First-principles data

r²SCAN gives orthorhombic Pt₂Ir₂La₃Si₄ [Immm, #71] an imaginary part of the interband dielectric function at 0.5 eV of 50, an imaginary part of the interband dielectric function at 0.75 eV of 29, an imaginary part of the interband dielectric function at 1 eV of 33, an imaginary part of the interband dielectric function at 1.25 eV of 20, an imaginary part of the interband dielectric function at 1.5 eV of 17 and an imaginary part of the interband dielectric function at 2 eV of 13.
r²SCAN+U predicts that CsV2O5 [P21/c] has an elastic tensor component C46 of -3.6 GPa.